DFT results

compound; space group; method; energy of mixing from Sr3BaHF7 and Pb3BaHF7 in the Amm2 structure [meV/atom]
Sr2PbBaHF7; Pm, #6; GGA-PBEsol; -12.55